Task: estimate the PET-OMAD-S (machine-learned potential) result for Ta2CS (space group R-3m) (-1.2% biaxial strain in the (10-10) plane) (remark: without LO-TO splitting).
Answer: highest zone-center phonon 704 cm⁻¹

Task: estimate the LAK result for fluorite-type CrO$_{2}$ (space group Fm$\bar{3}$m, cubic).
Answer: largest spin moment on one atom 2.351 μB

Q: What does PET-MAD-S 1.6 (machine-learned potential) give for tetragonal AgSrSeBr (space group P4/nmm, tetragonal) (remark: without LO-TO splitting)?
A: The highest zone-center phonon is 176 cm⁻¹.

In experiments on BiFeO3 (perovskite), the saturation moment per atom is 0.01 μB (in a saturating field, 5 K, weak ferromagnetism of canted antiferromagnet, epitaxial film, SQUID magnetometry).
Task: estimate the PW91 result for BiFeO3 (space group Pm-3m).
Answer: magnetic moment 0.5 μB per atom

Q: What does LDA give for MgMn2O4 (space group Fd-3m)?
A: The density of states within about 0.4 eV of the Fermi level is 0.541 states/eV per atom, the spin polarisation near the Fermi level is -93.44 % and the largest spin moment on one atom is 1.920 μB.

Task: estimate the PBE result for RuPdNiSi6 (space group P3m1) (remark: doubtful: it includes the strain energy of another functional's geometry).
Answer: formation energy -0.2 eV per atom

Task: estimate the rSCAN result for rhombohedral ZnMgO$_{2}$ (space group R3m, rhombohedral).
Answer: volume 12 Å³ per atom

Q: What does r2SCAN give for B2NAs (space group P-4m2)?
A: The volume is 10 Å³ per atom.

Task: estimate the r2SCAN+D3(BJ)-ATM result for beta-InSe (space group P6$_{3}$/mmc, hexagonal).
Answer: lowest optical phonon at the zone centre (negative if imaginary) 16.18 cm⁻¹

Task: estimate the PET-OMat-S (machine-learned potential) result for orthorhombic TaTiGeSi$_{3}$ (space group C222, orthorhombic).
Answer: bulk modulus 154 GPa

Task: estimate the r2SCAN result for hexagonal LiNaSe$_{2}$ (space group P$\bar{6}$m2, hexagonal).
Answer: density 3.455 g/cm³, mean distance to the nearest neighbour 2.663 Å, lattice constant a 4.442 Å and lattice constant c 21.14 Å

As measured, TiCaO3 (orthorhombic perovskite, Pnma) has a smallest direct gap of 3.5 eV (Gamma-Gamma, approximate).
Q: What does revPBE give for cubic TiCaO$_{3}$ (space group Pm$\bar{3}$m, cubic)?
A: The theoretical smallest direct gap is 2.347 eV.

Q: What does LDA give for a sheet of VS2 (+3% uniaxial strain in its plane, at right angles to a shortest lattice vector, other dimensions held)?
A: The density of states within about 0.2 eV of the Fermi level is 0.777 states/eV per atom and the uniaxial stress, positive in tension is 2.911 N/m.

Task: estimate the PBEsol result for YScIn2N4 (space group R-3m) (-1.5% uniaxial strain along [11-20]).
Answer: static dielectric constant 43

Task: estimate the HSE06@PBE result for a two-dimensional structure of MoWTe$_{4}$.
Answer: theoretical smallest direct gap 1.529 eV

Task: estimate the PBE result for orthorhombic NbBiSr$_{2}$O$_{6}$ (space group Pmm2, orthorhombic) (in the Ba$_{2}$BiNbO$_{6}$ lattice) (remark: doubtful).
Answer: electron effective mass 2.11 electron masses